Computed values

- Mg<sub>2</sub>PbXe (#166): HSE06 with spin-orbit coupling narrowing of HSE06's band gap by spin-orbit coupling 0.41 eV